Calculated properties

- InGaZnO₄ with an amorphous structure, O atom (neighbours Ga at 1.83 Å (which has 3 O), Ga at 1.92 Å (5 O), Zn at 1.92 Å (4 O); 3.72 Å from the defect) at an O vacancy holding one H (charge 0; as H on metal; the missing O was bonded to 1 Ga and 2 Zn; nearest metals Zn at 1.9 Å, Ga at 1.9 Å, Zn at 2.2 Å, Ga at 2.8 Å and Zn at 2.9 Å): HSE06 on r²SCAN geometries (remark: a learned potential made the glass; the structure isn't a minimum in HSE06; this form is never the stable one in HSE06) s-projected atomic spin population (PAW sphere) 0.004 electrons, p-electron spin moment of the atom within its PAW sphere 0.071 electrons